Computed values

When an O atom (bonded to 3 In; to 4 In without the defect; 3.98 Å from the defect) at an O vacancy holding two H (charge 0; as two H on metals; the missing O was bonded to 1 In, 1 Ga and 2 Zn; nearest metals Zn at 1.9 Å, Ga at 1.9 Å, Zn at 2.2 Å, In at 2.8 Å and Ga at 3.4 Å) in a-In–Ga–Zn–O with cation ratio In:Ga:Zn = 3:1:2 is calculated with DFT-r2SCAN (remark: such values missed their lab check; a learned potential made the glass; the sign means little, as η is near 1), the ¹⁷O C_Q is -2.92 MHz and the quadrupole asymmetry parameter η is 0.96.

When the gas-phase reaction BiMe2Et → BiMe2 + Et is calculated with a collision-limit estimate on CCSD(T)//PBE0-D3(BJ) (remark: not checked against measurements), the log10 of the upper limit to the high-pressure-limit rate constant (s⁻¹) at 200 °C is -3.3, the log10 of the upper limit to the high-pressure-limit rate constant (s⁻¹) at 300 °C is 0.6 and the log10 of the upper limit to the high-pressure-limit rate constant (s⁻¹) at 400 °C is 3.4.